First-principles data

Formula & Space group & Theory & Remark & Net moment [μB/atom] & measured \\
\hline
trigonal intermetallic ZnAl$_{2}$ & P$\bar{3}$m1, trigonal & r2SCAN+D4 & - & 0.00 & - \\
rhombohedral BiSiTe$_{3}$ & R$\bar{3}$, rhombohedral & r2SCAN+rVV10 & - & 0.00 & - \\
rhombohedral ordered Ge$_{0.75}$Si$_{0.25}$Te & R3m, rhombohedral & r2SCAN+rVV10 & - & 0.00 & - \\
In2Ti5N3 & R-3m & DFT-r2SCAN & - & 0.00 & - \\
CsCu3S2 & P-3m1 & DFT-r2SCAN & - & 0.00 & - \\
orthorhombic NaTlTe (sodium thallium telluride) & Pnma, orthorhombic & r2SCAN+rVV10 & - & 0.00 & - \\
monoclinic NiNbO$_{4}$ (nickel niobium oxide) & C2/m, monoclinic & DFT-r2SCAN & the magnetic order is undecided & 0.17 & - \\
trigonal V$_{3}$SeCl$_{7}$ & P3m1, trigonal & DFT-r2SCAN & - & 0.00 & - \\
Lu2O3 & Ia-3 & SCAN & - & 0.00 & - \\
trigonal BiSb$_{2}$Te$_{3}$ & P$\bar{3}$m1, trigonal & DFT-HSE06 & - & 0.00 & - \\
Ni7Pt5 & P2 & DFT-r2SCAN & - & 0.62 & - \\
PbB2Se4 & P21/c & DFT-r2SCAN & - & 0.00 & - \\
orthorhombic BaAg$_{2}$SnS$_{4}$ (barium silver tin sulfide) & I222, orthorhombic & DFT-HSE06 & - & 0.00 & - \\
monoclinic Sc$_{2}$Tc$_{2}$C$_{3}$ (scandium technetium carbide) & C2/m, monoclinic & DFT-r2SCAN & - & 0.00 & - \\
hexagonal ZrTiInN (zirconium titanium indium nitride) & P6$_{3}$mc, hexagonal & DFT-r2SCAN & - & 0.00 & - \\
DyAuGe & P63mc & DFT-r2SCAN & 4f moments left out & 0.00 & - \\
tetragonal SmFeSi (samarium iron silicide) & P4/nmm, tetragonal & DFT-r2SCAN & 4f moments left out & 0.00 & saturation moment per atom 0.1 μB (PbFCl type) \\
trigonal ordered Ba$_{0.875}$Sr$_{0.125}$PtTeO$_{6}$ & P312, trigonal & r2SCANh & - & 0.00 & - \\
monoclinic K$_{3}$As$_{2}$Te$_{4}$ & P2$_{1}$/c, monoclinic & DFT-r2SCAN & - & 0.00 & - \\
monoclinic Sc$_{5}$S$_{2}$ (scandium sulfide) & C2/c, monoclinic & r2SCAN+rVV10 & - & 0.00 & - \\
Pd8Zn2P & C2/m & DFT-r2SCAN & - & 0.00 & - \\
tetragonal intermetallic TiIn & P4/mmm, tetragonal & DFT-r2SCAN & - & 0.00 & - \\
LuAgSe2 & P212121 & r2SCAN+rVV10 & - & 0.00 & - \\
cubic intermetallic Y$_{8}$MnNi$_{8}$Bi$_{7}$ & F$\bar{4}$3m, cubic & DFT-r2SCAN & - & 0.00 & - \\